{"compound": "Co5Cu4", "space_group": "I4/mmm", "method": "r²SCAN", "electronic density of states near the Fermi level (within about 0.2 eV) [states/eV per atom]": 0.615, "spin polarization near the Fermi level [%]": -58.18, "largest local magnetic moment (spin contribution) [Bohr magnetons]": 1.922}
{"compound": "NaC9H7O7", "space_group": "P-1", "system": "-1.5% strain along the [001] axis, no transverse cell relaxation", "method": "HSE06", "computed Eg [eV]": 4.38}
{"compound": "KAlBiH", "space_group": "P3m1", "method": "r²SCAN", "elastic stiffness constant C13 [GPa]": 10.97, "elastic stiffness constant C33 [GPa]": 28.61, "elastic stiffness constant C44 [GPa]": 14.30, "VRH Poisson's ratio": 0.226, "longitudinal wave velocity of the polycrystalline aggregate [km/s]": 3.317, "shear sound speed (polycrystalline) [km/s]": 1.974}
{"compound": "RhNiCu3Al5", "space_group": "P4mm", "system": "+2% biaxial strain in the (100) plane, other dimensions held", "method": "r²SCAN", "electronic density of states near the Fermi level (within about 0.2 eV) [states/eV per atom]": 0.305, "energy relative to the unstrained structure [meV atom⁻¹]": 10.12, "mean in-plane normal stress in the tension-positive convention [GPa]": 5.945}
{"compound": "Y2CBrCl", "space_group": "Cm", "system": "Cm order", "method": "rev-vdW-DF2", "remark": "doubtful", "hole conductivity effective mass (directional harmonic mean) [m₀]": 1.037}
{"compound": "NbW4Mo2", "space_group": "Cm", "method": "r²SCAN", "a [Å]": 18.32, "b lattice parameter [Å]": 4.499, "c lattice constant [Å]": 2.753, "ρ [g/cc]": 15.01, "average distance from each atom to its closest neighbor [Å]": 2.728, "β (conventional cell) [degrees]": 95.82}
{"compound": "NaCl-type chromium monocarbide", "system": "(001) biaxial strain, ε∥ = -3%, ε⊥ = 0", "method": "PBEsol", "remark": "without LO-TO splitting", "highest Γ-point phonon frequency [1/cm]": 592}
{"compound": "La4FeCuCo2Ge8", "space_group": "Cm", "system": "(001) biaxial strain, ε∥ = -4.5%, ε⊥ = 0", "method": "HSE06", "computed Eg [eV]": 0.00}
{"compound": "ordered Ba0.5Sr0.5Se0.75Te0.25", "space_group": "Pmmm", "system": "ε_biax = +1% in the (001) plane", "method": "PBEsol", "remark": "doubtful", "me* [m₀]": 0.36}
{"compound": "Ba2CoF6", "space_group": "I4/mmm", "method": "r²SCAN", "mean atomic volume [Å^3/atom]": 14.9}
{"compound": "TiAl7", "space_group": "Fm-3m", "method": "HSEsol", "K0 [GPa]": 101}
{"compound": "chromium diselenide", "system": "2D form", "method": "r²SCAN", "remark": "not the ground state", "electronic density of states near the Fermi level (within about 0.2 eV) [states/eV per atom]": 0.608, "spin polarization near the Fermi level [%]": 74.51, "largest local magnetic moment (spin contribution) [Bohr magnetons]": 2.639}
{"compound": "CH3Cl3Sn", "space_group": "Pnma", "system": "at 2 gigapascals", "method": "DSH", "computed Eg^dir [eV]": 6.622}
{"compound": "KNi2Te2", "space_group": "I4/mmm", "method": "vdW-DF-cx", "formation enthalpy [eV/atom]": -0.38}
{"compound": "Au2CuIn", "space_group": "I4/mmm", "method": "MS1", "electronic density of states near the Fermi level (within about 0.2 eV) [states/eV per atom]": 0.268, "mean magnitude of the group velocity on the Fermi surface [10⁵ m/s]": 13.56}
{"compound": "ordered In0.5Al0.5P0.5As0.5", "space_group": "Pmm2", "method": "HSE06@PBE", "computed Eg [eV]": 1.77}